First-principles data

Q: What does PET-OMat-S (machine-learned potential) give for Au8 Cd1 In1 Sb6 (space group Immm)?
A: The ΔH$_{f}$ is -0.06 eV atom⁻¹.

Task: estimate the rev-vdW-DF2 result for Rh5 Si1 Zn4 (space group P4/mmm) (remark: doubtful: it includes the strain energy of another functional's geometry).
Answer: ΔH$_{f}$ -0.46 eV atom⁻¹